Calculated properties

HSE06+D3 predicts that AlGeSe (R-3m, No. 166) has a volume per atom of 23 Å^3/atom.

r2SCAN gives the MAX-phase GaZr$_{2}$C (20-21) surface a specific surface energy of 1.9 J/m².

r2SCANh gives IrTi$_{7}$Hf$_{15}$BiO$_{48}$ (Cmm2, No. 35) a volume per atom of 12 Å^3/atom.

r2SCAN predicts that half-Heusler MgAuSn (F-43m) has a G of 30 GPa and a Young's modulus (Y) of 80 GPa.